Calculated properties

compound & space group & theory & result & experiment \\
\hline
monoclinic GaMo$_{2}$O$_{6}$ & No. 7 & r²SCAN+U & volume 11 Å³/atom & - \\
rhombohedral Br$_6$Na$_3$W & R-3 & r²SCAN+rVV10 & calculated electronic band gap 2.2 eV & - \\
monoclinic Ac$_{2}$VTcO$_{6}$ & No. 14 & r2SCAN & crystallographic density D$_{x}$ 8.94 g/cm³; cohesive energy (E$_{coh}$) 6.45 eV per atom & - \\
orthorhombic Rb$_{2}$PbO$_{3}$ & No. 62 & DD-r²SCANH with spin-orbit coupling & calculated electronic band gap 4.0 eV & - \\
cubic perovskite KCaCl$_{3}$ & - & r²SCAN+rVV10 & E$_{f}$ -2.6 eV per atom & KCaCl3 (orthorhombic, Pnma): formation enthalpy = -1244.3 kJ/mol, or -2.5793 eV/atom (298 K) \\
orthorhombic LuYSc$_{2}$O$_{6}$ & No. 31 & r2SCAN & E$_{f}$ -3.8 eV per atom & - \\
Cs3NiO2(O2)2 & P-1 & r²SCAN+U & volume 24 Å³/atom & - \\
cubic LuC & No. 221 & r2SCAN & bulk modulus B$_{0}$ 92 GPa & - \\